Calculated properties

We ran PBE0 on an Y atom occupying a Zr lattice site in ordered Hf₀.₅Zr₀.₅O₂ in I4₁/a, tetragonal (on 1 of 4 sublattice sites) (remark: doubtful: the moment doesn't fit the electron count, so bands are partly filled on this k-mesh) and found that its computed widest gap near the Fermi level is 5.572 eV, its computed gap between filled and empty levels is 0.000 eV, its net spin moment of the cell is 0.750 μB and its largest spin moment on one atom is 0.107 μB.

We ran optB86b-vdW on a neutral Co-on-Al antisite defect in AlCo₄Ti in F4̄3m, cubic (simulation box of 24 atoms) and found that its density of states within about 0.4 eV of the Fermi level is 1.313 states/eV per atom, its spin polarisation near the Fermi level is -40.43 %, its net spin moment of the cell is 11.57 μB and its largest spin moment on one atom is 1.334 μB.